First-principles data

At the GGA-PBEsol level, hexagonal Ti2Co2GeSi [P-6, hexagonal] shows a formation energy from the elements of -0.77 eV/atom.